Computed values

| compound | case | functional | result |
|---|---|---|---|
| [Ge(C3H3O4)(OH)3] (solvent: water) | tetrahedral, singlet, ligand bound by 1 carboxyl O, protonated at carboxyl O; ligand, in any protonation state: malonate | ωB97M-V/SMD//B3LYP-D4 with no outer waters | Wiberg bond order from Ge to the ligand's carboxyl O 0.60; lowest Wiberg bond order from Ge to hydroxide 0.80; highest Wiberg bond order from Ge to hydroxide 0.82 |
| aqueous [Ge(C2H4NO2)(OH)3(H2O)] | distorted octahedral, singlet, ligand bound by 1 amine N and 1 carboxyl O; ligand, in any protonation state: glycinate | ωB97M-V/SMD//B3LYP-D4 with no outer waters | Wiberg bond order from Ge to the ligand's carboxyl O 0.47; Wiberg bond order from Ge to the ligand's amine N 0.45; lowest Wiberg bond order from Ge to hydroxide 0.66; highest Wiberg bond order from Ge to hydroxide 0.69; Wiberg bond order from Ge to water 0.23 |